hybrid DFT (HSE06) run on monoclinic CsHS₂O₆F₂ [C2/c] finished: electronic part of the relative permittivity (εel) = 2.08, index of refraction = 1.44, birefringence magnitude = 0.046, electronic zero-frequency reflectivity R(0) = 0.033, electronic polarizability αe = 12.1 Å³ per formula unit
hybrid DFT (HSE06) run on orthorhombic RbAsO₂ [Pbcm] finished: electronic part of the relative permittivity (εel) = 2.88, index of refraction = 1.70, birefringence magnitude = 0.164, electronic zero-frequency reflectivity R(0) = 0.067, electronic polarizability αe = 7.32 Å³ per formula unit
r2SCAN and HSE06 run on tetragonal Au(BF₄)F [P4/n] finished: electronic part of the relative permittivity (εel) = 2.93, lattice contribution to the static dielectric constant = 3.39, index of refraction = 1.71, birefringence magnitude = 0.570, electronic zero-frequency reflectivity R(0) = 0.069, electronic polarizability αe = 8.53 Å³ per formula unit
DFT (r2SCAN) run on hexagonal NaPt₂Se₃ [P6₃mc] finished: electronic part of the relative permittivity (εel) = 10.7, lattice contribution to the static dielectric constant = 3.38, index of refraction = 3.27, birefringence magnitude = 1.243, electronic zero-frequency reflectivity R(0) = 0.283, electronic polarizability αe = 25.1 Å³ per formula unit
r2SCAN and r2SCAN+rVV10 run on Zn2Sn2Sb3P [C2] finished: electronic part of the relative permittivity (εel) = 15.9, lattice contribution to the static dielectric constant = 1.72, index of refraction = 3.99, birefringence magnitude = 0.412, electronic zero-frequency reflectivity R(0) = 0.359, electronic polarizability αe = 45.5 Å³ per formula unit
hybrid DFT (HSE06) run on monoclinic AgTeO₄ [P2₁/c] finished: electronic part of the relative permittivity (εel) = 6.10, index of refraction = 2.47, birefringence magnitude = 0.403, electronic zero-frequency reflectivity R(0) = 0.180, electronic polarizability αe = 10.7 Å³ per formula unit
DFT (r2SCAN) run on rhombohedral Y₃Ag₄AsS₈ [R3̄m] (remark: has imaginary modes) finished: electronic part of the relative permittivity (εel) = 9.86, index of refraction = 3.14, birefringence magnitude = 0.299, electronic zero-frequency reflectivity R(0) = 0.267, electronic polarizability αe = 59.6 Å³ per formula unit, wavenumber of the highest-lying longitudinal polar phonon = 291 1/cm
hybrid DFT (HSE06) run on KSmP4O12 [C2/c] finished: electronic part of the relative permittivity (εel) = 2.52, index of refraction = 1.59, birefringence magnitude = 0.009, electronic zero-frequency reflectivity R(0) = 0.052, electronic polarizability αe = 19.4 Å³ per formula unit
DFT (r2SCAN) run on trigonal CdZnSeS [P3m1] finished: electronic part of the relative permittivity (εel) = 5.87, lattice contribution to the static dielectric constant = 3.31, index of refraction = 2.42, birefringence magnitude = 0.027, electronic zero-frequency reflectivity R(0) = 0.173, electronic polarizability αe = 14.2 Å³ per formula unit
DFT (r2SCAN) run on monoclinic BaAs₂O₆ [C2/c] finished: electronic part of the relative permittivity (εel) = 3.17, lattice contribution to the static dielectric constant = 6.44, index of refraction = 1.78, birefringence magnitude = 0.134, electronic zero-frequency reflectivity R(0) = 0.079, electronic polarizability αe = 12.9 Å³ per formula unit
r2SCAN and r2SCAN+rVV10 run on monoclinic Sb₂S₃ [P2₁/c] finished: electronic part of the relative permittivity (εel) = 8.03, lattice contribution to the static dielectric constant = 6.52, index of refraction = 2.83, birefringence magnitude = 0.544, electronic zero-frequency reflectivity R(0) = 0.229, electronic polarizability αe = 21.8 Å³ per formula unit [measured: Sb2S3 (Pnma): electronic permittivity = 7.2 (in the basal plane, 320 K, infrared reflectance); Sb2S3 (amorphous): refractive index = 3.148 (at 633 nm, ellipsometry); Sb2S3 (stibnite, Pnma): size of the birefringence = 0.37 (single crystal, at 431 nm, difference of two measured principal indices)]
r2SCAN and r2SCAN+rVV10 run on alpha-TiNBr finished: electronic part of the relative permittivity (εel) = 7.79, lattice contribution to the static dielectric constant = 29.2, index of refraction = 2.79, birefringence magnitude = 1.017, electronic zero-frequency reflectivity R(0) = 0.223, electronic polarizability αe = 9.05 Å³ per formula unit
r2SCAN+U and HSE06 run on monoclinic Ti₃NbO₈ [C2/m] (remark: has imaginary modes) finished: electronic part of the relative permittivity (εel) = 6.41, index of refraction = 2.53, birefringence magnitude = 0.473, electronic zero-frequency reflectivity R(0) = 0.188, electronic polarizability αe = 20.1 Å³ per formula unit, wavenumber of the highest-lying longitudinal polar phonon = 824 1/cm
hybrid DFT (HSE06) run on rhombohedral MnSnF₆ [R3̄] finished: electronic part of the relative permittivity (εel) = 2.13, index of refraction = 1.46, birefringence magnitude = 0.013, electronic zero-frequency reflectivity R(0) = 0.035, electronic polarizability αe = 7.55 Å³ per formula unit
r2SCAN and HSE06 run on orthorhombic Gd₇YO₁₂ [I2₁2₁2₁] finished: electronic part of the relative permittivity (εel) = 3.67, lattice contribution to the static dielectric constant = 10.4, index of refraction = 1.92, birefringence magnitude = 0.000, electronic zero-frequency reflectivity R(0) = 0.099, electronic polarizability αe = 35.2 Å³ per formula unit
hybrid DFT (HSE06) run on monoclinic Rb₂Na₂IrO₄ [P2₁/c] finished: electronic part of the relative permittivity (εel) = 3.34, index of refraction = 1.83, birefringence magnitude = 0.137, electronic zero-frequency reflectivity R(0) = 0.085, electronic polarizability αe = 15.9 Å³ per formula unit
DFT (r2SCAN) run on monoclinic Li₃Sc(BO₃)₂ [P2₁/c] finished: electronic part of the relative permittivity (εel) = 2.97, lattice contribution to the static dielectric constant = 6.53, index of refraction = 1.72, birefringence magnitude = 0.053, electronic zero-frequency reflectivity R(0) = 0.071, electronic polarizability αe = 10.9 Å³ per formula unit
hybrid DFT (HSE06) run on orthorhombic Ba₃Sr₄O₇ [Immm] finished: electronic part of the relative permittivity (εel) = 3.51, index of refraction = 1.87, birefringence magnitude = 0.007, electronic zero-frequency reflectivity R(0) = 0.092, electronic polarizability αe = 28.9 Å³ per formula unit
hybrid DFT (HSE06) run on triclinic Na₄FeO₄ [P1̄] finished: electronic part of the relative permittivity (εel) = 3.06, index of refraction = 1.75, birefringence magnitude = 0.162, electronic zero-frequency reflectivity R(0) = 0.074, electronic polarizability αe = 11.5 Å³ per formula unit
r2SCAN and r2SCAN+rVV10 run on monoclinic Bi₂In₄S₉ [P2₁/m] finished: electronic part of the relative permittivity (εel) = 8.15, lattice contribution to the static dielectric constant = 21.7, index of refraction = 2.85, birefringence magnitude = 0.209, electronic zero-frequency reflectivity R(0) = 0.231, electronic polarizability αe = 59.2 Å³ per formula unit
hybrid DFT (HSE06) run on BaAsF5 [P-1] finished: electronic part of the relative permittivity (εel) = 2.40, index of refraction = 1.55, birefringence magnitude = 0.076, electronic zero-frequency reflectivity R(0) = 0.046, electronic polarizability αe = 8.45 Å³ per formula unit
r2SCAN and r2SCAN+rVV10 run on NaDySe2 [R-3m] finished: electronic part of the relative permittivity (εel) = 5.49, lattice contribution to the static dielectric constant = 7.49, index of refraction = 2.34, birefringence magnitude = 0.301, electronic zero-frequency reflectivity R(0) = 0.162, electronic polarizability αe = 14.3 Å³ per formula unit
DFT (r2SCAN) run on cubic SrZr₃O₄F₆ [Fm3̄m] finished: electronic part of the relative permittivity (εel) = 3.45, lattice contribution to the static dielectric constant = 13.3, index of refraction = 1.86, birefringence magnitude = 0.000, electronic zero-frequency reflectivity R(0) = 0.090, electronic polarizability αe = 17.5 Å³ per formula unit
DFT (r2SCAN) run on Ba3ZrF10 [Cmcm] finished: electronic part of the relative permittivity (εel) = 2.45, lattice contribution to the static dielectric constant = 8.38, index of refraction = 1.57, birefringence magnitude = 0.029, electronic zero-frequency reflectivity R(0) = 0.049, electronic polarizability αe = 17.3 Å³ per formula unit